{"compound": "Mg3CdZn2O6", "space_group": "P3m1", "system": "at 5 GPa", "method": "GGA-PBEsol", "lattice constant a [Å]": 3.013, "unit-cell parameter c [Å]": 14.89, "ρ [g/cm3]": 5.842, "mean nearest-neighbor separation [Å]": 2.115, "shortest Cd nearest-neighbour distance [Å]": 2.295, "maximum distance from Cd to its first-shell neighbors [Å]": 2.299}
{"compound": "Fe₅O₈Zn", "space_group": "F4̄3m", "system": "-2.4% axial strain in the [110] direction", "method": "GGA-PBE", "remark": "doubtful", "DOS within ~0.4 eV of E_F [states/eV per atom]": 0.520}